the aqueous equilibrium [La(H2O)9]³⁺ + C10H12N2O8⁴⁻ ⇌ [La(C10H12N2O8)(H2O)3]⁻ + 6 H2O, ligand, in any protonation state: ethylenediaminetetraacetate / ωB97M-V/SMD//B3LYP-D4 with 12 explicit outer waters (remark: this method missed its lab check; the method's mean absolute error on like measurements is 2.5 log units) / log10 of the stability constant at 25 °C 27.8 / standard free energy of reaction (ΔG°_r, 25 °C) -158.5 kJ mol⁻¹
reaction [Cd(H3SiO4)(H2O)5]⁺ + H3SiO4⁻ ⇌ [Cd(H3SiO4)2(H2O)4] + H2O in water, ligand, in any protonation state: silicate / ωB97M-V/SMD//B3LYP-D4 with 12 explicit outer waters (remark: this method missed its lab check; the method's mean absolute error on like measurements is 2.5 log units) / log10 of the stability constant at 25 °C 3.7 / standard free energy of reaction (ΔG°_r, 25 °C) -21.3 kJ mol⁻¹
reaction [Pb(H2PO4)(H2O)4]⁺ + H2PO4⁻ ⇌ [Pb(H2PO4)2(H2O)3] + H2O in water, ligand, in any protonation state: phosphate / r²SCAN-D4/SMD//B3LYP-D4 with 12 explicit outer waters (remark: the same calculation in ωB97M-V/SMD missed its lab check; the method's mean absolute error on like measurements is 2.9 log units) / log10 of the stability constant at 25 °C 1.9
solution-phase equilibrium SO4²⁻ + [VO(H2O)5]²⁺ ⇌ [VO(SO4)(H2O)4]⁰ + H2O (solvent: water), ligand, in any protonation state: sulfate / r²SCAN-D4/SMD//B3LYP-D4 with no outer waters (remark: the same calculation in ωB97M-V/SMD missed its lab check; the method's mean absolute error on like measurements is 10.1 log units) / log10 of the stability constant at 25 °C 17.0
reaction of [Fe(H2O)6]³⁺ with C7H6N2 in water to yield [Fe(C7H6N2)(H2O)5]³⁺ and H2O, ligand, in any protonation state: benzimidazole / r²SCAN-D4/SMD//B3LYP-D4 with no outer waters (remark: the same calculation in ωB97M-V/SMD missed its lab check; the method's mean absolute error on like measurements is 10.1 log units) / log10 of the stability constant at 25 °C 5.9
aqueous ligand exchange [HfCl2(H2O)5]²⁺ + Cl⁻ → [HfCl3(H2O)4]⁺ + H2O / LC-ωPBE-D3(BJ)/SMD//B3LYP-D4 with no outer waters (remark: the same calculation in ωB97M-V/SMD missed its lab check; the method's mean absolute error on like measurements is 10.4 log units) / log10 of the stability constant at 25 °C 10.5
reaction [Zn(NH2OH)2(H2O)4]²⁺ + NH2OH ⇌ [Zn(NH2OH)3(H2O)3]²⁺ + H2O in aqueous solution, ligand, in any protonation state: hydroxylamine / DLPNO-CCSD(T)/CBS//B3LYP-D4 plus ωB97M-V/SMD solvation with no outer waters (remark: the same calculation in ωB97M-V/SMD missed its lab check; the method's mean absolute error on like measurements is 9.5 log units; a structure keeps a stray imaginary mode) / log10 of the stability constant at 25 °C 1.7
the aqueous equilibrium [Au(CH3N5)(OH)(H2O)2]²⁺ + CH2N5⁻ ⇌ [Au(CH3N5)2(OH)2]⁺ + H2O, ligand, in any protonation state: 5-aminotetrazolate / ωB97M-V/SMD//B3LYP-D4 with no outer waters (remark: this method missed its lab check; the method's mean absolute error on like measurements is 9.3 log units) / log10 of the stability constant at 25 °C 24.7 / standard free energy of reaction (ΔG°_r, 25 °C) -141.0 kJ mol⁻¹